formula, system, theory, remark, apparent barrier (transition state vs. separated reactants) [eV], ΔE‡ (from the adsorbed state) [eV], reaction energy from the separated reactants to the adsorbed products [eV], reaction energy between isolated reactants and isolated products [eV]
OH-terminated amorphous HfO2 (6.7 OH nm⁻²), "reaction [C7H17NO2Si]H* + Hf(NMe2)4 → [C7H17NO2Si]Hf(NMe2)3* + HNMe2 (Hf(NMe2)4 = tetrakis(dimethylamido)hafnium) at a full inhibitor layer of (3-aminopropyl)triethoxysilane (bound by APTES + H* → SiC7H18NO2* + C2H6O; 1.7 per nm²), less one molecule per cell,, 1.19 nm² cell", r2SCAN+rVV10, not checked against measurements; one patch of a glass that a learned potential made; the reference layer relaxed to a lower form, 0.24, 1.70, -0.65, -0.08